DFT results

| crystal | case | functional | remark | result |
|---|---|---|---|---|
| 2×1-reconstructed 3C-SiC(001) surface, otherwise fully H-terminated | reaction SiH2(g) + CH3* → CH2(SiH3)* (insertion in a surface bond) at a surface Si atom, H* on an Si next to the site, 1.52 nm² cell | transition-state theory on rev-vdW-DF2//r2SCAN+rVV10 | not checked against measurements; a structure isn't fully relaxed | log rate (base 10, s⁻¹ per free site) with the gas at 1 Torr as the initial state, at 1100 °C 1.5; log rate (base 10, s⁻¹ per free site) with the gas at 1 Torr as the initial state, at 1350 °C 1.7; log rate (base 10, s⁻¹ per free site) with the gas at 1 Torr as the initial state, at 1600 °C 2.0 |
| amorphous Si2N2O terminated with 1.7 NH2, 3.4 OH and 3.4 NH groups per nm² | etch step (*O)SiF3 + HCl(g) → *OH + SiClF3(g) (HCl breaking the last Si-O back bond; once the site has reacted with 2 HF; the site also has a dative bond to *NH2), at the Si initially bonded to F at 1.64, 1.64 and 1.67 Å, N at 1.75 Å and O at 1.77 Å, breaking its 1.77 Å bond, 1.18 nm² cell | transition-state theory on HSE06-D3(BJ)//r2SCAN+rVV10 | r2SCAN+rVV10 missed its lab check on barriers; a higher saddle may lie on the way; its edge-sharing tetrahedra may be unusually reactive; one patch of a glass that a learned potential made; one site of one small amorphous model; the reference surface relaxed to a lower form; the surface is metastable, as it has a lower form | log10 of the rate of passage through the TS in s⁻¹ per free site from the gas-phase reactant at 1 Torr and 25 °C -36.9; log10 of the rate of passage through the TS in s⁻¹ per free site from the gas-phase reactant at 1 Torr and 250 °C -20.1; log10 of the rate of passage through the TS in s⁻¹ per free site from the gas-phase reactant at 1 Torr and 600 °C -11.1 |
| H-covered GaN(000-1) | reaction SiH2(g) + H* → SiH3* (insertion in a surface bond) at a surface N atom, H on three top atoms in four, 1.05 nm² cell | transition-state theory on RPBE//r2SCAN+rVV10 | not checked against measurements; a structure isn't fully relaxed | log rate (base 10, s⁻¹ per free site) with the gas at 1 Torr as the initial state, at 900 °C -0.1; log rate (base 10, s⁻¹ per free site) with the gas at 1 Torr as the initial state, at 1100 °C 0.4 |
| (2×1)-reconstructed Si(100) surface with each dimer atom capped by a single Cl | etch step (*Si)2(*SiCl)SiCl + HCl(g) → (*Si)(*SiCl)SiCl2 + *SiH (HCl breaking the Si-Si back bond; doped with As; As in place of a subsurface Si, two bonds from the site), cell area 1.18 nm² | transition-state theory on rev-vdW-DF2//r2SCAN+rVV10 | r2SCAN+rVV10 missed its lab check on barriers; a lower path may exist; a state is metallic, and so sensitive to the k-mesh; for very heavy doping, and the dopant's effect is uncertain by about 0.1 eV; other bonds change too | log10 of the rate of passage through the TS in s⁻¹ per free site from the gas-phase reactant at 1 Torr and 25 °C -19.9; log10 of the rate of passage through the TS in s⁻¹ per free site from the gas-phase reactant at 1 Torr and 250 °C -10.1; log10 of the rate of passage through the TS in s⁻¹ per free site from the gas-phase reactant at 1 Torr and 600 °C -4.9; log10(k/s⁻¹) for barrier crossing from the adsorbed state at 25 °C -13.8 |
| Ge(100)-(2×1), with one SH and one H on each dimer, and every SH on the same side of the row | etch step (*Ge)2(*GeH)Ge(SH) + HF(g) → (*Ge)(*GeH)GeF(SH) + *GeH (HF breaking the Ge-Ge back bond), at a site where one Ge atom starts bonded to S at 2.26, Ge at 2.45, Ge at 2.46, Ge at 2.50 Å, 1.28 nm² cell | transition-state theory on rev-vdW-DF2//r2SCAN+rVV10 | r2SCAN+rVV10 missed its lab check on barriers; a lower path may exist | lg(r/s⁻¹) per free surface site at 25 °C, starting from the gas at a pressure of 1 Torr -18.9; lg(r/s⁻¹) per free surface site at 250 °C, starting from the gas at a pressure of 1 Torr -9.6; lg(r/s⁻¹) per free surface site at 600 °C, starting from the gas at a pressure of 1 Torr -4.6; log10(k/s⁻¹) from the adsorbed state at 25 °C -16.2; log10(k/s⁻¹) from the adsorbed state at 250 °C -3.9; log10(k/s⁻¹) from the adsorbed state at 600 °C 2.7 |
| otherwise uncovered (10-10) surface of AlN | reaction Al(CH3)3(g) + NH2* → NH(Al(CH3)2)* + CH4(g) (exchange with a surface group; the two bonds swap partners) at a surface Al atom, H* on an N next to the site, 1.23 nm² cell | transition-state theory on HSE06-D3(BJ)//r2SCAN+rVV10 | not checked against measurements | log rate (base 10, s⁻¹ per free site) with the gas at 1 Torr as the initial state, at 1100 °C 1.6; log rate (base 10, s⁻¹ per free site) with the gas at 1 Torr as the initial state, at 1350 °C 1.2; log rate (base 10, s⁻¹ per free site) with the gas at 1 Torr as the initial state, at 1600 °C 1.0; log10(k/s⁻¹) from the adsorbed state at 1100 °C 7.3; log10(k/s⁻¹) from the adsorbed state at 1350 °C 8.3; log10(k/s⁻¹) from the adsorbed state at 1600 °C 9.0 |
| InAs(110) surface without adsorbates | reaction NH3 → NH2* + H* (dissociative adsorption), 1.57 nm² supercell | transition-state theory on RPBE//r2SCAN+rVV10 | r2SCAN+rVV10 missed its lab check on barriers | log rate (base 10, s⁻¹ per free site) with the gas at 1 Torr as the initial state, at 200 °C -11.1; log rate (base 10, s⁻¹ per free site) with the gas at 1 Torr as the initial state, at 300 °C -8.7; log rate (base 10, s⁻¹ per free site) with the gas at 1 Torr as the initial state, at 400 °C -6.9; log10(k/s⁻¹) from the adsorbed state at 100 °C -11.5; log10(k/s⁻¹) from the adsorbed state at 200 °C -6.3; log10(k/s⁻¹) from the adsorbed state at 300 °C -2.9 |
| SiO2(101) (α-cristobalite, 4.9 single silanols/nm²) | reaction O-B(OiPr)2* + H2O → O-B(OH)(OiPr)* + iPrOH (co-reactant's ligand exchange; following O-H* + B(OiPr)3 → O-B(OiPr)2* + iPrOH; the grafted B is bonded to one O of the surface), cell area 1.63 nm² | transition-state theory on RPBE//r2SCAN+rVV10 | r2SCAN+rVV10 missed its lab check on barriers | lg(r/s⁻¹) per vacant site for reaction from the gas phase at 100 °C and 1 Torr -7.6; lg(r/s⁻¹) per vacant site for reaction from the gas phase at 200 °C and 1 Torr -5.9; lg(r/s⁻¹) per vacant site for reaction from the gas phase at 300 °C and 1 Torr -4.9; lg(r/s⁻¹) per vacant site for reaction from the gas phase at 400 °C and 1 Torr -4.1 |